DFT results

Compound; Symmetry; Functional; Remark; Mixing energy relative to BaMnO3 and SrMnO3 in the P63/mmc structure [meV per atom]
BaSrMn2O6; P-6m2; MACE-MPA-0 (machine-learned potential); "not the ground state; doubtful: the cell and its end members may not have kept one structure"; 12.72